We ran PET-MAD-S 1.6 (machine-learned potential) on zirconium tantalum niobium nitride (ZrTaNbN₃) (space group C2/c) and found that its maximum zone-centre vibrational frequency of the computational cell is 558.6 cm⁻¹.
When MnS (space group R-3m) is calculated with PBE, the maximum zone-centre vibrational frequency of the computational cell is 282.9 cm⁻¹.